DFT results

SiO2(101) surface (α-cristobalite) bearing 4.9 OH/nm² as single silanols, reaction O-WCl4* + Si2H6 → O-WHCl3* + SiH2(SiH3)Cl (ligand swap with a co-reactant; following O-H* + WCl5 → O-WCl4* + HCl; the grafted W is bonded to one O and one OH of the surface), 1.63 nm² simulation cell; r2SCAN+rVV10 (remark: not checked against measurements; the reference surface relaxed to a lower form); Ea (relative to the adsorbed state) 0.93 eV; ΔETS with reactants at infinite separation as reference 0.57 eV; ΔE‡_rev (adsorbed products) 0.72 eV; overall energy barrier including desorption (largest rise from any state to a later one) 0.93 eV
AlN(0001), with three F for every four top Al atoms, after replacing 4.0 N per nm² by 3 F each, in-plane supercell area: 1.00 nm2; r2SCAN+rVV10 (remark: a rebuilt layer, which a real surface needn't reach; the polar slab has an unscreened field); average Bader charge before modification on lifted surface Al bonded to 3 added F 2.53 e; mean Bader charge after the modification, lifted surface Al bonded to 3 F of the added atoms 2.64 e; mean length of the intact back bonds to F before the modification (lifted surface Al bonded to 3 F of the added atoms) 1.834 Å; mean length of the intact back bonds to F after the modification (lifted surface Al bonded to 3 F of the added atoms) 1.838 Å
monoclinic HfO2 [P21/c], substitutional scandium on the hafnium site next to interstitial copper, charge -1, spin 1/2, about C1 symmetry, nucleus: O with 4 Hf at 2.12 to 2.30 Å, 2.9 Å from the atom with the most spin; r2SCAN on HSE06 geometries (remark: this charge is never the stable one; in a test radical the isotropic part was over 25% off the all-electron value); ¹⁷O isotropic hyperfine coupling constant -18.5 MHz; anisotropic ¹⁷O hyperfine coupling constant b (A∥ = a + 2b) -7.41 MHz
reaction Al(N(CH3)2)3* → Al(N(CH3)2)2* + N(CH3)2* on Al-terminated RuAl(100) precovered with 1.9 (EtCp) per nm², periodic surface cell of 1.61 square nanometres; optB88-vdW//rev-vdW-DF2 (remark: the same calculation in rev-vdW-DF2 missed its lab check on clean surfaces' barriers; the layer has a lower arrangement that the search missed; the layer rearranges into a higher form than its reference, and a lower one may exist; the search may have missed a lower arrangement of the layer); ETS relative to the gas-phase reactant -1.63 eV; transition-state destabilization relative to the clean surface, both energies referenced to the gas (positive = less stable) 0.64 eV
Re [P63/mmc], free-standing 4.02 nm thick (0001) film, 18 atomic layers, 300 K, current along [11-20]; r2SCAN (remark: not checked against measurements; a lower magnetic state may have been missed); Sharvin conductance per unit width 52.7 G₀/nm; ballistic electrical conductance divided by cross-section area 1.02 ×10¹⁵ S/m²; (G_bal/A)/(G_bal/A)_bulk 0.916; σ/σ_bulk (same constant τ) 0.893
Cl/Al(111) at a coverage of 10.9 atoms/nm², recoil ejection of AlCl2 from the surface, single trajectory, recoil energy 3.154 eV, whole AlCl2 group kicked along the outward surface normal, 2 Al–Cl bonds to the surface, group's Al atom 1.96 Å below the topmost atom, 0.83 nm² cell, 0 K; r2SCAN molecular dynamics; polar ejection angle θ of AlCl3 at the moment of escape 29 degrees; in-plane centre-of-mass kinetic energy of the AlCl3 group as it comes free 0.03 eV; internal (rotational + vibrational) kinetic energy of the ejected AlCl3 as it comes clear 0.22 eV; slab kinetic energy as AlCl3 clears the surface 0.63 eV; Δr_max of the slab atoms as the ejected AlCl3 comes clear 1.31 Å
a-HfO2-coated WSe2 monolayer, Hf atom (bonded to 6 O at 1.97 to 2.48 Å; 4.8 Å from the defect's centre; 3.5 Å into the amorphous HfO2 from the interface) at an O vacancy with added H (charge +3; 0.9 Å into the amorphous HfO2 from the interface) in a stack; PBEsol ΔSCF on HSE06+D3(BJ) geometries (remark: atoms' shifts narrowly missed their lab check; one small model of the interface; includes a wider rearrangement of the stack; an unsure alignment; atoms move off their sites; the passivant doesn't stay bonded at the defect; a final state kept from drawing electrons into an empty level; the frozen core made Hf's shifts 21% too large in test molecules); EB(Hf 4f, with defect) − EB(Hf 4f, same atom without defect) 0.70 eV; initial-state component of the Hf 4f CLS vs. the same atom in the defect-free cell 0.75 eV; final-state component of the Hf 4f CLS vs. the same atom in the defect-free cell -0.05 eV
free-standing ZrO2 slab (parent phase: polar orthorhombic Pca21, orientation: (111), cation layers: 6), polar axis c, with 1 × (OH⁻ added on the positive face and H⁺ added on the negative face), doped with 2 N for O and 1 O vacancy per 46 Å² cell, dopants in the middle layers; PBEsol on r2SCAN+rVV10 geometries (remark: not checked against measurements; the doped film is only metastable); dopant solution energy referenced to NH3 (taken up) and H2O (released) 2.731 eV per N